Computed values

formula & case & functional & remark & result \\
\hline
freestanding (100)-oriented tetragonal ZrO₂ (P42/nmc) thin film with a thickness of 8 cation layers & indexed on a 3.6 × 3.6 × 5.2 Å cell, with 1 × (3 O replaced by 2 N) on each face per 37 Å² cell & HSE06 on r²SCAN+rVV10 geometries & not checked against measurements; it may have no barrier to the lower form; only metastable; the k-mesh can miss a band edge & average ionization potential of the two surfaces 6.18 eV; E_ea averaged over the two sides 1.56 eV; computed energy band gap (counting any surface states) 4.61 eV \\
freestanding (011)-oriented monoclinic HfO₂ (P21/c) thin film with a thickness of 8 cation layers & with 1 × (3 O replaced by 2 N) on each face per 37 Å² cell & r²SCAN+rVV10 & the same calculation in HSE06 missed its lab check; the k-mesh can miss a band edge & ionisation energy from the bulk band edge (mean of both faces) 5.96 eV \\
freestanding (011)-oriented monoclinic Hf₀.₅Zr₀.₅O₂ (P21/c) thin film with a thickness of 6 cation layers & Hf and Zr in alternate planes, bare & one-shot HSE06 on r²SCAN+rVV10 orbitals and geometries & not checked against measurements; the k-mesh can miss a band edge & average ionization potential of the two surfaces 7.05 eV; E_ea averaged over the two sides 1.65 eV; computed energy band gap (counting any surface states) 5.40 eV \\